Simulation summary

[DFT (PBE)] intermetallic CuPdSn (No. 139): volume per atom = 17.2 Å^3/atom